N vacancy near the interface of SiO2 deposited on the polar faces of Al0.25Ga0.75N, 5.9 Å into the Al0.25Ga0.75N from interface 2 (N-face (000-1) Al0.25Ga0.75N against SiO2), site bonded to 2 Al + 2 Ga by HSE06 (remark: one site in one model; not converged with the cell's size; an unsure charge correction; this method missed its lab check) => (+3/+1) charge transition level above the VBM of Al0.25Ga0.75N 1.09 eV, (+3/+1) charge transition level below the CBM of Al0.25Ga0.75N 2.63 eV, E(+3/+1) − EV, with EV of amorphous SiO2 2.05 eV, trap level (+3/+1) below EC of a-SiO2 5.42 eV